Formula & Case & Theory & Remark & Result \\
\hline
gaseous IrH(PF3)2⁻ & doublet, anion of: hydridobis(trifluorophosphine)iridium & ωB97X-D3(BJ) & - & distance between the iridium and hydrogen atoms 1.685 Å; center-to-ligand d$_{min}$(Ir–P) 2.097 Å; longest Ir–P distance from the central atom to a ligand 2.141 Å; smallest H–Ir–P valence angle 94 deg; largest H–Ir–P bond angle 165 deg; P–Ir–P angle 100 deg \\
gas-phase ligand exchange IrCp(CO)2 + AlH3 → IrH(CO)2 + AlH2Cp & - & ωB97X-D3(BJ) & - & newly formed Ir–H bond distance in product 1 1.54 Å; Mayer bond order of the new Ir-H bond in the first product 0.97; partial atomic charge (Hirshfeld) on Ir in product 1 -0.01 e; newly formed Al–C bond distance in product 2 2.23 Å; Al-C Mayer BO (bond formed, product 2) 1.88; Al Hirshfeld charge (product 2) 0.40 e \\
gaseous IrH2⁻ & singlet, anion of: iridium dihydride & ωB97X-D3(BJ) & a ground state's spin is unsure & r(Ir-H) (center to ligand) 1.553 Å; H–Ir–H angle 92 deg \\
gas-phase ligand exchange Ir(acac)(CO)2 + SiH(CH3)3 → IrH(CO)2 + Si(CH3)3(OC(CH3)(CHC(CH3)(O))) & acac: acetylacetonate & ωB97X-D3(BJ) & - & newly formed Ir–H bond distance in product 1 1.54 Å; Mayer bond order of the new Ir-H bond in the first product 0.97; partial atomic charge (Hirshfeld) on Ir in product 1 -0.01 e; newly formed Si–O bond distance in product 2 1.68 Å; Si-O Mayer BO (bond formed, product 2) 1.01; Si Hirshfeld charge (product 2) 0.45 e \\